First-principles data

At the r²SCAN+rVV10 shifted to the HSE06 gap level, SnON (C2/m) shows a direct absorption edge (α = 1 μm⁻¹) of 3.37 eV, a calculated E_onset − Eg of 0.39 eV, a direct absorption edge (α = 10 μm⁻¹) of 3.40 eV, an optical absorption coefficient for vertical transitions at a wavelength of 589 nm of 0.00 per μm and a η_max of an ideal 0.5 μm thick solar cell (direct transitions only) of 1.6 %.
According to r²SCAN+rVV10 shifted to the HSE06 gap, MgBeTe2 (I-42d) has a direct absorption edge (α = 1 μm⁻¹) of 3.89 eV, a calculated E_onset − Eg of 1.04 eV, a direct absorption edge (α = 10 μm⁻¹) of 4.24 eV, an optical absorption coefficient for vertical transitions at a wavelength of 589 nm of 0.00 per μm and a η_max of an ideal 0.5 μm thick solar cell (direct transitions only) of 0.1 %.
At the r²SCAN shifted to the HSE06 gap level, lead gallium fluoride (Pb5Ga3F19) (I4cm) shows a direct absorption edge (α = 1 μm⁻¹) of 6.47 eV, a calculated E_onset − Eg of 0.24 eV, a direct absorption edge (α = 10 μm⁻¹) of 7.02 eV, an optical absorption coefficient for vertical transitions at a wavelength of 589 nm of 0.00 per μm and a η_max of an ideal 0.5 μm thick solar cell (direct transitions only) of 0.0 %.
At the r²SCAN shifted to the HSE06 gap level, CdTh(AsO4)2 (I-4m2) shows a direct absorption edge (α = 1 μm⁻¹) of 5.56 eV, a calculated E_onset − Eg of 0.47 eV, a direct absorption edge (α = 10 μm⁻¹) of 6.17 eV, an optical absorption coefficient for vertical transitions at a wavelength of 589 nm of 0.00 per μm and a η_max of an ideal 0.5 μm thick solar cell (direct transitions only) of 0.0 %.
According to r²SCAN shifted to the HSE06 gap, Ca3Al3SbSi2O14 (P321) has a direct absorption edge (α = 1 μm⁻¹) of 6.22 eV, a calculated E_onset − Eg of 0.23 eV, a direct absorption edge (α = 10 μm⁻¹) of 6.80 eV, an optical absorption coefficient for vertical transitions at a wavelength of 589 nm of 0.00 per μm and a η_max of an ideal 0.5 μm thick solar cell (direct transitions only) of 0.0 %.
According to r²SCAN+rVV10 shifted to the HSE06 gap, rubidium strontium calcium chloride (Rb3SrCa2Cl9) (P-3m1) has a direct absorption edge (α = 1 μm⁻¹) of 6.52 eV, a calculated E_onset − Eg of 0.28 eV, a direct absorption edge (α = 10 μm⁻¹) of 7.32 eV, an optical absorption coefficient for vertical transitions at a wavelength of 589 nm of 0.00 per μm and a η_max of an ideal 0.5 μm thick solar cell (direct transitions only) of 0.0 %.
At the r²SCAN+U+rVV10 shifted to the HSE06 gap level, magnesium nickel chloride (MgNi2Cl6) (C2/m) shows a direct absorption edge (α = 1 μm⁻¹) of 4.53 eV, a calculated E_onset − Eg of 0.12 eV, a direct absorption edge (α = 10 μm⁻¹) of 4.87 eV, an optical absorption coefficient for vertical transitions at a wavelength of 589 nm of 0.00 per μm and a η_max of an ideal 0.5 μm thick solar cell (direct transitions only) of 0.0 %.
According to r²SCAN shifted to the HSE06 gap, K9Y3Si12O32F2 (P-1) has a direct absorption edge (α = 1 μm⁻¹) of 7.03 eV, a calculated E_onset − Eg of 0.55 eV, a direct absorption edge (α = 10 μm⁻¹) of 8.37 eV, an optical absorption coefficient for vertical transitions at a wavelength of 589 nm of 0.00 per μm and a η_max of an ideal 0.5 μm thick solar cell (direct transitions only) of 0.0 %.
At the r²SCAN+rVV10 shifted to the HSE06 gap level, Na3AlTe3 (P21/c) shows a direct absorption edge (α = 1 μm⁻¹) of 3.14 eV, a calculated E_onset − Eg of 0.27 eV, a direct absorption edge (α = 10 μm⁻¹) of 3.62 eV, an optical absorption coefficient for vertical transitions at a wavelength of 589 nm of 0.00 per μm and a η_max of an ideal 0.5 μm thick solar cell (direct transitions only) of 3.1 %.
According to r²SCAN+U shifted to the HSE06 gap, RaCo3V2O8(OH)2 (R-3m) has a direct absorption edge (α = 1 μm⁻¹) of 3.92 eV, a calculated E_onset − Eg of 0.23 eV, a direct absorption edge (α = 10 μm⁻¹) of 4.19 eV, an optical absorption coefficient for vertical transitions at a wavelength of 589 nm of 0.00 per μm and a η_max of an ideal 0.5 μm thick solar cell (direct transitions only) of 0.1 %.
At the r²SCAN shifted to the HSE06 gap level, ilmenite-type calcium metastannate shows a direct absorption edge (α = 1 μm⁻¹) of 5.07 eV, a calculated E_onset − Eg of 0.27 eV, a direct absorption edge (α = 10 μm⁻¹) of 5.53 eV, an optical absorption coefficient for vertical transitions at a wavelength of 589 nm of 0.00 per μm and a η_max of an ideal 0.5 μm thick solar cell (direct transitions only) of 0.0 %.
At the r²SCAN shifted to the HSE06 gap level, strontium gallate (I-42d) shows a direct absorption edge (α = 1 μm⁻¹) of 4.66 eV, a calculated E_onset − Eg of 0.03 eV, a direct absorption edge (α = 10 μm⁻¹) of 5.35 eV, an optical absorption coefficient for vertical transitions at a wavelength of 589 nm of 0.00 per μm and a η_max of an ideal 0.5 μm thick solar cell (direct transitions only) of 0.0 %.
According to r²SCAN+rVV10 shifted to the HSE06 gap, NaBrO2·3H2O (P-1) has a direct absorption edge (α = 1 μm⁻¹) of 4.56 eV, a calculated E_onset − Eg of 0.70 eV, a direct absorption edge (α = 10 μm⁻¹) of 5.99 eV, an optical absorption coefficient for vertical transitions at a wavelength of 589 nm of 0.00 per μm and a η_max of an ideal 0.5 μm thick solar cell (direct transitions only) of 0.0 %.
At the r²SCAN shifted to the HSE06 gap level, Na3NpO4(OH)2·2H2O (P21/c) shows a direct absorption edge (α = 1 μm⁻¹) of 3.74 eV, a calculated E_onset − Eg of 0.14 eV, a direct absorption edge (α = 10 μm⁻¹) of 4.84 eV, an optical absorption coefficient for vertical transitions at a wavelength of 589 nm of 0.00 per μm and a η_max of an ideal 0.5 μm thick solar cell (direct transitions only) of 0.4 %.
At the r²SCAN+U shifted to the HSE06 gap level, lithium lead nickel oxide (Li4PbNiO6) (C2) shows a direct absorption edge (α = 1 μm⁻¹) of 3.31 eV, a calculated E_onset − Eg of 0.39 eV, a direct absorption edge (α = 10 μm⁻¹) of 3.49 eV, an optical absorption coefficient for vertical transitions at a wavelength of 589 nm of 0.00 per μm and a η_max of an ideal 0.5 μm thick solar cell (direct transitions only) of 2.0 %.
According to r²SCAN+rVV10 shifted to the HSE06 gap, C12H15F3N4O2Sn (P-1) has a direct absorption edge (α = 1 μm⁻¹) of 5.35 eV, a calculated E_onset − Eg of 0.06 eV, a direct absorption edge (α = 10 μm⁻¹) of 5.67 eV, an optical absorption coefficient for vertical transitions at a wavelength of 589 nm of 0.00 per μm and a η_max of an ideal 0.5 μm thick solar cell (direct transitions only) of 0.0 %.
According to r²SCAN shifted to the HSE06 gap, barium samarium scandium oxide (BaSm2Sc2O7) (P42/mnm) (remark: 4f levels left out) has a direct absorption edge (α = 1 μm⁻¹) of 5.86 eV, a calculated E_onset − Eg of 0.69 eV, a direct absorption edge (α = 10 μm⁻¹) of 6.25 eV, an optical absorption coefficient for vertical transitions at a wavelength of 589 nm of 0.00 per μm and a η_max of an ideal 0.5 μm thick solar cell (direct transitions only) of 0.0 %.
At the r²SCAN shifted to the HSE06 gap level, Li6Si2O7 (P-421m) shows a direct absorption edge (α = 1 μm⁻¹) of 7.24 eV, a calculated E_onset − Eg of 0.52 eV, a direct absorption edge (α = 10 μm⁻¹) of 7.95 eV, an optical absorption coefficient for vertical transitions at a wavelength of 589 nm of 0.00 per μm and a η_max of an ideal 0.5 μm thick solar cell (direct transitions only) of 0.0 %.
At the r²SCAN shifted to the HSE06 gap level, strontium cerium fluoride (Sr2CeF8) (I-42m) shows a direct absorption edge (α = 1 μm⁻¹) of 4.98 eV, a calculated E_onset − Eg of 0.01 eV, a direct absorption edge (α = 10 μm⁻¹) of 5.08 eV, an optical absorption coefficient for vertical transitions at a wavelength of 589 nm of 0.00 per μm and a η_max of an ideal 0.5 μm thick solar cell (direct transitions only) of 0.0 %.
According to r²SCAN shifted to the HSE06 gap, PbGaO(BO3) (Pnma) has a direct absorption edge (α = 1 μm⁻¹) of 4.82 eV, a calculated E_onset − Eg of 0.46 eV, a direct absorption edge (α = 10 μm⁻¹) of 4.95 eV, an optical absorption coefficient for vertical transitions at a wavelength of 589 nm of 0.00 per μm and a η_max of an ideal 0.5 μm thick solar cell (direct transitions only) of 0.0 %.
According to r²SCAN+rVV10 shifted to the HSE06 gap, Y(NH3)5(BH4)3 (P63) has a direct absorption edge (α = 1 μm⁻¹) of 6.62 eV, a calculated E_onset − Eg of 0.18 eV, a direct absorption edge (α = 10 μm⁻¹) of 6.89 eV, an optical absorption coefficient for vertical transitions at a wavelength of 589 nm of 0.00 per μm and a η_max of an ideal 0.5 μm thick solar cell (direct transitions only) of 0.0 %.
At the r²SCAN shifted to the HSE06 gap level, NaNiIO6 (P312) shows a direct absorption edge (α = 1 μm⁻¹) of 3.38 eV, a calculated E_onset − Eg of 0.18 eV, a direct absorption edge (α = 10 μm⁻¹) of 3.46 eV, an optical absorption coefficient for vertical transitions at a wavelength of 589 nm of 0.00 per μm and a η_max of an ideal 0.5 μm thick solar cell (direct transitions only) of 1.7 %.
According to r²SCAN+U shifted to the HSE06 gap, Fe2Al4Si5O18 (Cccm) has a direct absorption edge (α = 1 μm⁻¹) of 5.68 eV, a calculated E_onset − Eg of 1.52 eV, a direct absorption edge (α = 10 μm⁻¹) of 7.51 eV, an optical absorption coefficient for vertical transitions at a wavelength of 589 nm of 0.00 per μm and a η_max of an ideal 0.5 μm thick solar cell (direct transitions only) of 0.0 %.
At the r²SCAN+rVV10 shifted to the HSE06 gap level, strontium calcium bromide (Sr2CaBr6) (P42/mnm) shows a direct absorption edge (α = 1 μm⁻¹) of 5.99 eV, a calculated E_onset − Eg of 0.30 eV, a direct absorption edge (α = 10 μm⁻¹) of 6.64 eV, an optical absorption coefficient for vertical transitions at a wavelength of 589 nm of 0.00 per μm and a η_max of an ideal 0.5 μm thick solar cell (direct transitions only) of 0.0 %.